{"compound": "Mg2Pb3S4Se", "space_group": "R-3m", "method": "r2SCAN", "ΔHf [eV/atom]": -1.01}
{"compound": "In2SiS2Se", "space_group": "P-1", "method": "r2SCAN-L", "remark": "doubtful: it includes the strain energy of another functional's geometry", "ΔHf [eV/atom]": -0.55}
{"compound": "HfAlC2", "space_group": "P4/mmm", "method": "LDA", "remark": "doubtful: it includes the strain energy of another functional's geometry", "ΔHf [eV/atom]": -0.08}
{"compound": "Ni6TiSiGe3", "space_group": "P-6m2", "method": "MACE-MPA-0 (machine-learned potential)", "ΔHf [eV/atom]": -0.45}
{"compound": "CuGa3AsPTe2", "space_group": "I212121", "method": "PBEsol", "ΔHf [eV/atom]": -0.26}
{"compound": "TiIrPdCu", "space_group": "F-43m", "method": "r2SCAN+SOC", "remark": "doubtful: it includes the strain energy of another functional's geometry", "ΔHf [eV/atom]": -0.52}
{"compound": "ordered AlP0.5As0.5", "space_group": "R-3m", "method": "optB88-vdW", "remark": "doubtful: it includes the strain energy of another functional's geometry", "ΔHf [eV/atom]": -0.34}
{"compound": "Hf2TiCrN4", "space_group": "I-4m2", "method": "PBEsol", "ΔHf [eV/atom]": -1.51}
{"compound": "Pb7S5SeTe", "space_group": "Imm2", "method": "r2SCAN", "ΔHf [eV/atom]": -0.64}
{"compound": "CaNi4Ge6", "space_group": "I-42m", "method": "HSE06", "remark": "doubtful: it includes the strain energy of another functional's geometry", "ΔHf [eV/atom]": -0.29}
{"compound": "ordered Ge0.5Sn1.5SiC", "space_group": "P1", "method": "mBEEF", "remark": "doubtful: it includes the strain energy of another functional's geometry", "ΔHf [eV/atom]": 0.47}
{"compound": "TaTi3Mo5", "space_group": "Cm", "method": "PET-OMat-S (machine-learned potential)", "ΔHf [eV/atom]": -0.10}
{"compound": "LaIrZn", "space_group": "P-6m2", "method": "LDA", "remark": "doubtful: it includes the strain energy of another functional's geometry", "ΔHf [eV/atom]": -0.48}
{"compound": "Hf3Mo2Pd", "space_group": "Cmmm", "method": "HSE06", "remark": "doubtful: it includes the strain energy of another functional's geometry", "ΔHf [eV/atom]": -0.27}
{"compound": "Pt3Ir2Co", "space_group": "Cmmm", "method": "r2SCAN", "ΔHf [eV/atom]": 0.05}
{"compound": "LaGaSe2", "space_group": "Pm", "method": "HSE06", "ΔHf [eV/atom]": -1.58}
{"compound": "quaternary Heusler MnRhCoSn", "method": "PBEsol", "ΔHf [eV/atom]": -0.22}
{"compound": "AlGeTe3", "space_group": "Cmc21", "system": "two-dimensional (2D) nanosheet, 1L", "method": "HSE06", "remark": "doubtful: it includes the strain energy of another functional's geometry", "ΔHf [eV/atom]": -0.23}
{"compound": "Ti3Co3RuAl", "space_group": "C2221", "method": "r2SCAN+rVV10", "remark": "doubtful: it includes the strain energy of another functional's geometry", "ΔHf [eV/atom]": -0.58}
{"compound": "VSnS2Se2", "space_group": "P2/m", "system": "two-dimensional (2D) nanosheet, 1L", "method": "LDA", "remark": "doubtful: it includes the strain energy of another functional's geometry", "ΔHf [eV/atom]": -0.47}
{"compound": "TiAu2Cu", "space_group": "P4/mmm", "method": "BEEF-vdW", "remark": "doubtful: it includes the strain energy of another functional's geometry", "ΔHf [eV/atom]": -0.19}
{"compound": "ZrAu2Ga", "space_group": "Fm-3m", "method": "r2SCAN", "ΔHf [eV/atom]": -0.47}
{"compound": "Sr2CaBN3", "space_group": "P4/mmm", "method": "rev-vdW-DF2", "remark": "doubtful: it includes the strain energy of another functional's geometry", "ΔHf [eV/atom]": -1.15}
{"compound": "ordered Cs0.5Rb0.5ICl6", "space_group": "R-3m", "method": "LDA", "ΔHf [eV/atom]": -0.92}